* nickel at the Σ13 (31-40)[0001] symmetric tilt boundary of hexagonal close-packed Ru, most energetically favourable site, 1 impurity atom per 0.83 nm²: r2SCAN minimum Ni-Ru distance from the solute 2.38 Å, net Bader charge of the Ni solute -0.01 e, on-site moment of the Ni solute by Hirshfeld population analysis 0.00 μ_B, Voronoi volume of the Ni solute 13.2 Å^3